DFT results

cubic SrAlO3 (space group Pm-3m) was studied in r²SCAN, where its density of states within about 0.4 eV of the Fermi level equals 0.713 states/eV per atom, its shear modulus (Hill average) equals 83.51 GPa, its Young's modulus (Hill average) equals 215.1 GPa, its elastic constant C11 equals 288.1 GPa, its elastic constant C12 equals 109.2 GPa and its elastic constant C44 equals 79.77 GPa.